Calculated properties

[harmonic transition-state theory on optB88-vdW//rev-vdW-DF2] reaction Rh(cod)(Cp)* → Rh(cod)* + (Cp)* on Rh(111) precovered with 10.2 H per nm², 1.57 nm² cell, cod: 1,5-cyclooctadiene (remark: the same calculation in rev-vdW-DF2 missed its lab check on clean surfaces' barriers; any barrier to entering the layer is left out; the saddle is mainly another motion than the bond's breaking; may be too fast, as any rise to the separated fragments isn't counted): common logarithm of the reaction probability per surface collision from the gas phase at 300 °C, layer blocking not included = -0.1
[harmonic transition-state theory on RPBE//rev-vdW-DF2] the reaction Ru(PhEt)(chd)* → Ru(cyclo[C(CHCH3)CHCHCHCHCH])(chd)* + H* on Ru(0001) precovered with 10.1 H per nm², 1.59 nm² cell, PhEt: ethylbenzene, chd: 1,3-cyclohexadiene (remark: the search may have missed a lower arrangement of the layer; any barrier to entering the layer is left out; may be too fast, as any rise to the separated fragments isn't counted): common logarithm of the reaction probability per surface collision from the gas phase at 300 °C, layer blocking not included = -15.4
[harmonic transition-state theory on optB88-vdW//rev-vdW-DF2] BCl3* → BCl2* + Cl* on Mo(321) precovered with 23.4 B/nm², simulation cell of 1.11 nm² in the surface plane (remark: the same calculation in rev-vdW-DF2 missed its lab check on clean surfaces' barriers; the layer has a lower arrangement that the search missed; the saddle has no imaginary mode on a rigid slab; the surface itself rearranges; counts from the reactant's rearranged layer): log10 of the reactive uptake coefficient per gas-surface collision at T = 300 °C = 0.0